Relaxed structures from a DFT study of Zr on Al's site in Ga3AlP4 (P-43m)

They can include metastable forms and reference structures, such as a clean host or a free molecule. Learned potentials proposed many of the starting structures, and made any amorphous part.

A periodic cell (Al5Ga18P24Zr, charge -2, net moment 1 μB), relaxed in HSE06:
48
Lattice="-5.4595 -5.4595 5.4595 -5.4595 5.4595 5.4595 -5.4595 0 -10.9189" pbc="T T T"
P -6.802 1.337 -6.855
Al -5.451 0.005 -5.491
Ga -8.164 2.702 -5.493
Ga -8.162 -2.694 -5.445
P -6.792 -1.328 -4.091
P -9.561 1.373 -4.106
P -9.456 -4.016 -4.003
Ga -2.758 0.013 -2.768
Ga -10.899 -2.694 -2.712
Ga -13.617 -0.029 -2.747
Ga -8.201 0.018 -2.745
Ga -10.938 2.7 -2.7
Ga -5.465 2.726 -2.733
P -4.087 -1.373 -1.373
P -6.826 1.368 -1.372
P -9.544 4.084 -1.368
P -6.8 -4.079 -1.325
P -9.553 -1.326 -1.335
P -12.291 1.334 -1.33
Ga -8.192 -2.723 0
Al -10.931 0.002 0.032
Al -5.449 0.002 -0.032
Ga -8.192 2.717 -0.001
P -9.586 -4.08 1.329
P -6.828 -1.324 1.333
P -4.087 1.338 1.326
P -12.291 -1.378 1.368
P -1.445 -1.444 1.446
P -9.558 1.37 1.375
P -6.835 4.082 1.365
Ga -5.474 -2.69 2.702
Ga -8.179 0.018 2.743
Ga -2.763 -0.026 2.743
Ga -10.918 2.727 2.734
Ga -5.436 2.709 2.701
Ga -13.615 0.013 2.761
P -6.917 -4.012 3.992
P -4.117 -1.359 4.117
P -9.59 -1.327 4.089
P -6.815 1.373 4.099
Ga -8.214 -2.692 5.434
Zr -5.474 -5.433 5.47
Al -10.93 0.004 5.491
Al -5.462 -0.001 5.458
Ga -8.217 2.699 5.483
P -6.805 -1.361 6.8
P -9.574 1.335 6.849
P -9.488 -1.425 9.486

A periodic cell (Al5Ga18P24Zr, charge +1), relaxed in DD-RSH-CAM with forces of up to 0.10 eV/Å left:
48
Lattice="-5.4595 -5.4595 5.4595 -5.4595 5.4595 5.4595 -5.4595 0 -10.9189" pbc="T T T"
P -6.807 1.351 -6.829
Ga -8.14 -2.68 -5.477
Al -5.448 0.004 -5.464
Ga -8.154 2.692 -5.433
P -6.797 -1.341 -4.093
P -9.555 1.351 -4.096
P -9.466 -4.001 -4.005
Ga -13.615 0.023 -2.759
Ga -2.774 -0.022 -2.777
Ga -10.934 -2.677 -2.685
Ga -8.184 -0.002 -2.729
Ga -10.887 2.691 -2.69
Ga -5.464 2.728 -2.729
P -4.104 -1.361 -1.367
P -6.824 1.366 -1.371
P -9.552 4.096 -1.354
P -6.809 -4.082 -1.347
P -9.55 -1.337 -1.341
P -12.278 1.349 -1.341
Ga -8.189 -2.726 -0.002
Al -10.912 0.004 0.023
Al -5.469 0.005 -0.024
Ga -8.19 2.718 -0.003
P -9.569 -4.082 1.345
P -6.829 -1.337 1.339
P -4.102 1.35 1.34
P -12.277 -1.362 1.364
P -9.555 1.365 1.367
P -6.829 4.095 1.351
Ga -5.445 -2.678 2.681
Ga -8.196 -0.003 2.726
Ga -10.915 2.727 2.725
Ga -5.494 2.693 2.687
Ga -13.605 -0.021 2.774
Ga -2.767 0.022 2.758
P -6.911 -4.003 4.001
P -4.03 4.012 4.024
P -4.107 -1.359 4.106
P -9.582 -1.342 4.091
P -6.824 1.351 4.093
Ga -8.228 2.69 5.427
Zr -5.466 -5.436 5.466
Ga -8.238 -2.681 5.472
Al -10.932 0.003 5.463
Al -5.461 0.008 5.459
P -6.815 -1.357 6.811
P -9.573 1.35 6.827
P -6.899 4.003 6.899

A periodic cell (Al5Ga18P24Zr, net moment 1 μB), relaxed in DD-RSH-CAM:
48
Lattice="-5.4595 -5.4595 5.4595 -5.4595 5.4595 5.4595 -5.4595 0 -10.9189" pbc="T T T"
P -6.784 1.333 -6.841
Ga -8.146 -2.675 -5.461
Al -5.428 0.004 -5.471
Ga -8.155 2.675 -5.469
P -6.787 -1.324 -4.096
P -9.554 1.351 -4.096
P -9.473 -3.98 -4.019
Ga -10.916 -2.676 -2.695
Ga -5.456 -2.722 -2.731
Ga -13.641 -0.001 -2.734
Ga -8.186 0.003 -2.729
Ga -2.75 -0.001 -2.749
Ga -10.919 2.677 -2.691
P -6.82 -4.08 -1.353
P -4.086 -1.373 -1.362
P -6.821 1.374 -1.371
P -9.552 4.089 -1.372
P -9.557 -1.322 -1.331
P -12.291 1.333 -1.324
Ga -8.19 -2.714 -0.002
Al -10.924 0.004 0.037
Al -5.456 0.004 -0.039
Ga -8.189 2.731 -0.002
P -9.561 -4.08 1.35
P -6.823 -1.322 1.328
P -4.089 1.335 1.322
P -12.293 -1.373 1.359
P -9.557 1.374 1.367
P -6.828 4.089 1.37
Ga -10.924 -2.721 2.728
Ga -5.463 -2.675 2.691
Ga -13.63 -0.002 2.745
Ga -8.195 0.003 2.726
Ga -2.74 -0.001 2.733
Ga -5.46 2.679 2.69
P -6.904 -3.981 4.015
P -4.038 3.987 4.034
P -9.594 -1.323 4.094
P -4.102 -1.346 4.102
P -6.826 1.351 4.093
Zr -5.464 -5.44 5.464
Ga -8.233 -2.675 5.454
Al -10.953 0.004 5.47
Al -5.461 0.007 5.459
Ga -8.227 2.673 5.465
P -6.82 -1.346 6.815
P -9.597 1.331 6.84
P -6.889 3.98 6.889

A periodic cell (Al5Ga18P24Zr, charge -1, net moment 2 μB), relaxed in DD-RSH-CAM:
48
Lattice="-5.4595 -5.4595 5.4595 -5.4595 5.4595 5.4595 -5.4595 0 -10.9189" pbc="T T T"
P -6.797 1.333 -6.847
Al -5.441 0 -5.486
Ga -8.165 2.695 -5.492
Ga -8.162 -2.698 -5.445
P -6.79 -1.326 -4.097
P -9.563 1.372 -4.105
P -9.463 -4.008 -4.004
Ga -13.618 -0.023 -2.751
Ga -2.76 0.015 -2.768
Ga -10.902 -2.695 -2.708
Ga -5.454 -2.718 -2.724
Ga -8.197 0.011 -2.742
Ga -10.943 2.692 -2.698
P -4.082 -1.367 -1.367
P -6.823 1.37 -1.376
P -9.549 4.086 -1.372
P -6.803 -4.079 -1.331
P -9.561 -1.318 -1.333
P -12.291 1.329 -1.324
Ga -8.191 -2.708 -0.002
Al -10.927 0.004 0.04
Al -5.454 0.004 -0.041
Ga -8.19 2.73 -0.002
P -9.579 -4.08 1.329
P -6.82 -1.318 1.331
P -4.09 1.331 1.322
P -12.296 -1.37 1.364
P -9.556 1.37 1.374
P -6.831 4.086 1.368
Ga -10.925 -2.718 2.722
Ga -5.475 -2.695 2.703
Ga -8.183 0.011 2.74
Ga -2.762 -0.021 2.748
Ga -5.435 2.696 2.698
Ga -13.618 0.014 2.762
P -6.914 -4.009 3.999
P -4.025 4.022 4.019
P -4.119 -1.363 4.12
P -9.59 -1.326 4.096
P -6.816 1.372 4.101
Ga -8.216 -2.698 5.438
Zr -5.467 -5.438 5.467
Al -10.94 0.001 5.484
Al -5.46 0.006 5.458
Ga -8.218 2.691 5.486
P -6.8 -1.364 6.796
P -9.584 1.331 6.846
P -6.904 4.009 6.905

A periodic cell (Al5Ga18P24Zr, charge -3), relaxed in DD-RSH-CAM:
48
Lattice="-5.4595 -5.4595 5.4595 -5.4595 5.4595 5.4595 -5.4595 0 -10.9189" pbc="T T T"
P -6.81 1.328 -6.853
Ga -8.184 -2.734 -5.466
Al -5.457 -0.009 -5.487
Ga -8.193 2.702 -5.512
P -6.811 -1.341 -4.111
P -9.569 1.361 -4.118
P -4.135 1.374 -4.143
P -9.458 -4.068 -4.013
Ga -8.205 0.001 -2.751
Ga -2.789 -0.029 -2.803
Ga -10.904 -2.73 -2.737
Ga -5.468 -2.719 -2.736
Ga -10.944 2.679 -2.714
P -4.101 -1.379 -1.369
P -6.833 1.36 -1.38
P -9.565 4.08 -1.373
P -6.805 -4.085 -1.333
P -9.572 -1.332 -1.347
P -12.289 1.308 -1.336
Ga -8.199 -2.708 -0.011
Al -10.925 -0.014 0.035
Al -5.474 -0.011 -0.043
Zr -0.052 0 0.036
Ga -8.202 2.724 -0.01
P -6.826 -1.338 1.335
P -4.109 1.326 1.319
P -12.296 -1.388 1.353
P -9.566 1.361 1.368
P -6.835 4.072 1.352
P -1.478 -1.439 1.462
Ga -10.93 -2.723 2.719
Ga -5.472 -2.731 2.712
Ga -8.189 0.001 2.732
Ga -5.433 2.707 2.713
Ga -13.599 -0.03 2.773
Ga -2.791 0.003 2.754
P -6.924 -4.069 3.981
P -4.132 -1.377 4.117
P -9.59 -1.339 4.091
P -6.819 1.362 4.093
Ga -8.206 -2.733 5.426
Al -5.468 -0.01 5.45
Al -10.946 -0.014 5.468
Ga -8.222 2.676 5.474
P -6.797 -1.392 6.776
P -9.589 1.312 6.835
Ga -8.142 -0.018 8.139
P -9.5 -1.365 9.481

A periodic cell (Al5Ga18P24Zr, charge -2, net moment 1 μB), relaxed in DD-RSH-CAM:
48
Lattice="-5.4595 -5.4595 5.4595 -5.4595 5.4595 5.4595 -5.4595 0 -10.9189" pbc="T T T"
P -6.8 1.335 -6.854
Al -5.452 0.005 -5.492
Ga -8.162 2.702 -5.492
Ga -8.159 -2.692 -5.446
P -6.788 -1.324 -4.092
P -9.565 1.373 -4.11
P -4.129 1.376 -4.132
P -9.455 -4.016 -4.005
Ga -2.759 0.013 -2.769
Ga -10.898 -2.692 -2.71
Ga -13.615 -0.031 -2.748
Ga -8.202 0.019 -2.746
Ga -10.936 2.7 -2.698
Ga -5.465 2.725 -2.733
P -4.09 -1.371 -1.372
P -6.825 1.364 -1.37
P -9.545 4.088 -1.366
P -6.798 -4.083 -1.322
P -9.555 -1.322 -1.331
P -12.288 1.332 -1.328
Ga -8.193 -2.725 0
Al -10.931 0.003 0.033
Al -5.449 0.003 -0.032
Ga -8.192 2.715 -0.001
P -6.827 -1.32 1.329
P -4.09 1.337 1.323
P -12.289 -1.376 1.367
P -1.447 -1.447 1.446
P -9.56 1.366 1.374
P -6.834 4.085 1.362
Ga -5.474 -2.688 2.699
Ga -8.178 0.018 2.744
Ga -2.766 -0.027 2.744
Ga -10.918 2.726 2.734
Ga -5.436 2.71 2.699
Ga -13.614 0.013 2.762
P -6.916 -4.012 3.993
P -4.12 -1.359 4.121
P -9.593 -1.323 4.09
P -6.811 1.373 4.103
Ga -8.216 -2.69 5.434
Zr -5.476 -5.433 5.472
Al -10.93 0.004 5.492
Al -5.462 -0.001 5.458
Ga -8.22 2.698 5.481
P -6.801 -1.362 6.797
P -9.576 1.332 6.848
P -9.489 -1.424 9.488
